DFT results

| compound | space group | system | theory | remark | result |
|---|---|---|---|---|---|
| 4H-SiC | - | (Be_Si–O_C) defect complex, lowest-energy configuration for each charge state | DD-r2SCAN | not checked against measurements | relaxation volume (charge 0) -2.7 Å³; slope of the formation energy with tensile biaxial strain in the (001) plane (charge 0) 39 meV/%; slope of the formation energy with tensile strain under uniaxial stress along [100] (charge 0, minimum over orientations) -8 meV/%; slope of the formation energy with tensile strain under uniaxial stress along [100] (charge 0, maximum over orientations) 62 meV/% |
| ordered Hf0.5Zr0.5O2 | #7 | (Al_Zr–Ta_Hf) defect complex, ordered phase of the alloy, minimum-energy defect configuration at each q | DD-r2SCAN | not checked against measurements | relaxation volume (charge 0) -6.6 Å³; slope of the formation energy with tensile biaxial strain in the (001) plane (charge 0) 128 meV/%; slope of the formation energy with tensile strain under uniaxial stress along [100] (charge 0) -11 meV/% |
| α-Al2O3 | - | (C_Al–C_O) defect complex, lowest-energy configuration for each charge state | DD-r2SCAN | not checked against measurements | relaxation volume (charge -3, Fermi level at the valence band top) 15.1 Å³; relaxation volume (charge -3, Fermi level at the conduction band bottom) -9.0 Å³; slope of the formation energy with tensile biaxial strain in the (001) plane (charge -3, Fermi level at the valence band top) -711 meV/%; slope of the formation energy with tensile strain under uniaxial stress along [100] (charge -3, Fermi level at the valence band top, minimum over orientations) -313 meV/%; slope of the formation energy with tensile strain under uniaxial stress along [100] (charge -3, Fermi level at the valence band top, maximum over orientations) -165 meV/% |